## the reaction CH3CH2OH* + Cl* → CH3CH2O* + HCl* on Ir(111) precovered with 7.8 Cl per nm², 1.03 nm² cell
RPBE//rev-vdW-DF2 results
remark: the layer rearranges into a higher form than its reference, and a lower one may exist; the barrier may be too high, as the path starts above the reactants' lowest state; the search may have missed a lower arrangement of the layer
activation energy relative to the separately adsorbed reactants: 1.42 eV
Ea of the reverse step, with the products adsorbed apart as the reference: 0.96 eV

## bare (111)-oriented silver surface, ordered monolayer of the sulfonic acid C12H26O3S (R-SO3H → RSO3* + ½ H2, R = dodecyl)
rev-vdW-DF2 results
remark: not checked against measurements; a small difference, which magnifies errors
reaction energy per additional molecule as coverage goes from 3.47 to 3.97 nm⁻² (negative if favourable): -1.9 eV
reaction energy per additional molecule as coverage goes from 3.97 to 4.63 nm⁻² (negative if favourable): -1.8 eV

## a-HfO2-coated WSe2 monolayer, O atom (bonded to 4 Hf at 2.12 to 2.26 Å; 2.4 Å from the defect's centre; 6.5 Å into the amorphous HfO2 from the interface) at an O vacancy (charge 0; 4.2 Å into the amorphous HfO2 from the interface) in a stack
PBEsol ΔSCF on HSE06+D3(BJ) geometries results
remark: atoms' shifts narrowly missed their lab check; one small model of the interface
O 1s chemical shift relative to the same atom in the absence of the defect: 0.24 eV
contribution of initial-state effects to the oxygen 1s XPS shift compared with the same atom without the defect: 0.32 eV
O 1s chemical shift due to final-state effects, relative to the same atom in the defect-free system: -0.08 eV

## interstitial H near the interface of Al2SiO5 on GaN(0001), 1.8 Å into the amorphous Al2SiO5 from interface 1, the Ga face, (0001), of GaN against Al2SiO5, bonded to 1 O at charge +1, bonded to 1 Si at charge -1
TASK results
remark: one site in one model; one charge is only metastable; the H stays a proton, with its electrons on the stack's own atoms; its depth differs with its charge; the same calculation in HSE06 missed its lab check
+1/0 CTL relative to the GaN VBM: 4.33 eV